DFT-r2SCAN run on a regular O atom near the interface of amorphous HfO2 on amorphous In2O3, 0.0 Å into the amorphous HfO2 from interface 1, total charge +1, reaction: O-H → H on another O, sought towards the channel's middle (remark: one path at one site in one model; may include a change elsewhere in the stack; not checked against measurements) finished: forward energy barrier = 0.20 eV, Ea,rev = 0.76 eV, energy difference between final and initial states, E_f − Ei = -0.56 eV
DFT-r2SCAN run on O vacancy near the interface of La-doped HfO2/SiO2 on Si(001), 0.3 Å into the amorphous SiO2 from interface 3, the second interface of SiO2 with HfO2, total charge +1, reaction: H in the O vacancy → the vacancy + H on a nearby anion (remark: one path at one site in one model; not checked against measurements) finished: forward energy barrier = 2.37 eV, Ea,rev = 0.27 eV, energy difference between final and initial states, E_f − Ei = 2.10 eV
DFT-r2SCAN run on N dangling bond (backed by two Ga and one Al) near the interface of SiO2 on the polar faces of Al0.25Ga0.75N, 0.8 Å into the Al0.25Ga0.75N from interface 2, the N face, (000-1), of Al0.25Ga0.75N against SiO2, total charge 0, reaction: N• + H2 → N-H + H (remark: one path at one site in one model; the start is hardly a minimum; the reactants have a lower arrangement; not checked against measurements) finished: forward energy barrier = 0.01 eV, energy difference between final and initial states, E_f − Ei = -0.67 eV
RPBE run on host In-O bond close to the interface of an amorphous Al2O3 film on amorphous InGaZnO4, 2.0 Å into the amorphous InGaZnO4 from interface 1, total charge 0, reaction: In-O + NH3 → In-NH2 + H-O (remark: one path at one site in one model; the bonds that change differ from those named; an end point may not be fully relaxed; more than one step, with one saddle converged; not checked against measurements) finished: forward energy barrier = 0.96 eV
RPBE run on undercoordinated Si atom with three O neighbours near the interface of 4H-SiC/SiO2 on the polar faces of the 4H-SiC, 4.6 Å into the amorphous SiO2 from interface 1, the Si face, (0001), of 4H-SiC against SiO2, total charge 0, reaction: Si• + HF → Si-F + H (remark: one path at one site in one model; the released atom ends up bonded, not free; an end point may not be fully relaxed; more than one step, with one saddle converged; the reactants have a lower arrangement; not checked against measurements) finished: forward energy barrier = 0.85 eV
HISS run on silicon dangling bond back-bonded to one silicon and two germanium atoms near the interface of HfO2/SiO2 on Si0.75Ge0.25(001) biaxially strained to match silicon, 0.6 Å into the Si0.75Ge0.25 from interface 4, the lower (001) face of Si0.75Ge0.25 against SiO2, total charge 0, reaction: Si-H → bare Si + H in a nearby bond (remark: one path at one site in one model; the same calculation in HSE06 missed its lab check) finished: forward energy barrier = 2.85 eV, Ea,rev = 0.93 eV, energy difference between final and initial states, E_f − Ei = 1.92 eV
HISS run on oxygen vacancy near the a-HfO2/a-InGaZn4O7 interface, 2.7 Å into the amorphous InGaZn4O7 from interface 1, total charge +2, reaction: H in the O vacancy + H on a nearby anion → the vacancy + H2 (remark: one path at one site in one model; not checked against measurements) finished: forward energy barrier = 0.77 eV, Ea,rev = 0.26 eV, energy difference between final and initial states, E_f − Ei = 0.51 eV
HISS run on regular O atom near the a-HfO2/a-InGaZnO4 interface, 3.3 Å into the amorphous HfO2 from interface 2, total charge +1, reaction: O-H → H on another O, sought towards the channel's middle (remark: one path at one site in one model; the reactants have a lower arrangement; not checked against measurements) finished: forward energy barrier = 0.12 eV
DFT-r2SCAN run on a Si dangling bond (backed by three O) near the interface of SiO2 on Si0.75Ge0.25(001) strained to Si, 3.6 Å into the amorphous SiO2 from interface 2, total charge 0, reaction: Si• + HCl → Si-Cl + H (remark: one path at one site in one model; the released atom ends up bonded, not free; an end point may not be fully relaxed; more than one step, with one saddle converged; the path dips below its start; not checked against measurements) finished: forward energy barrier = 0.40 eV
DFT-r2SCAN run on dangling bond of Si3≡Si• type near the Si(001)/Al2O3 interface, 0.9 Å into the Si from interface 1, the upper (001) face of Si against Al2O3, total charge 0, reaction: Si-H + H2O → Si-OH + H2 (remark: one path at one site in one model; a route with other bond changes is lower; not checked against measurements) finished: forward energy barrier = 1.62 eV, Ea,rev = 1.92 eV
DFT-HSE06 run on Si dangling bond (backed by three O) near the interface of SiO2 on Si(001) under 1.5% biaxial tension, 3.6 Å into the amorphous SiO2 from interface 2, total charge 0, reaction: Si• + H2 → Si-H + H (remark: one path at one site in one model; this method missed its lab check) finished: forward energy barrier = 0.47 eV, Ea,rev = 0.15 eV, energy difference between final and initial states, E_f − Ei = 0.32 eV
HSE06+D3(BJ) run on O dangling bond (one Hf back-bond) near the a-HfO2/1L-WSe2 interface, 1.2 Å into the amorphous HfO2 from interface 1, total charge 0, reaction: O-H + H′2 → O-H′ + HH′ (remark: one path at one site in one model; more than one step, with one saddle converged; not checked against measurements) finished: forward energy barrier = 0.76 eV, Ea,rev = 0.76 eV
HISS run on AsGaIn≡As• centre near the interface of Al2O3 on As-terminated In0.5Ga0.5As(001), 1.3 Å into the In0.5Ga0.5As from interface 1, the upper As-terminated (001) face of In0.5Ga0.5As against Al2O3, total charge 0, reaction: As• + H2 → As-H + H (remark: one path at one site in one model; the dangling bond's spin starts on another atom; the released atom ends up bonded, not free; the reactants have a lower arrangement; not checked against measurements) finished: forward energy barrier = 1.20 eV
DFT-r2SCAN run on regular O atom near the a-SiO2/a-InGaZnO4 interface, 6.4 Å into the amorphous InGaZnO4 from interface 1, total charge +1, reaction: O-H → H on another O, sought towards the channel's middle (remark: one path at one site in one model; the start is hardly a minimum; not checked against measurements) finished: forward energy barrier = 0.02 eV, energy difference between final and initial states, E_f − Ei = -0.28 eV
r2SCAN+rVV10 run on Ga dangling bond with two As and one O back-bond near the Al2O3/Ga-terminated GaAs(001) interface, 0.8 Å into the GaAs from interface 1, the upper cation-terminated (001) face of GaAs against Al2O3, total charge 0, reaction: Ga-H + HF → Ga-F + H2 (remark: one path at one site in one model; the start is hardly a minimum; not checked against measurements) finished: forward energy barrier = 0.01 eV
HISS run on regular O atom near the interface of amorphous Al2O3 on ZnO(11-20), 0.8 Å into the amorphous Al2O3 from interface 2, total charge +1, reaction: O-H → H on another O, sought towards the channel's middle (remark: one path at one site in one model; not checked against measurements) finished: forward energy barrier = 1.36 eV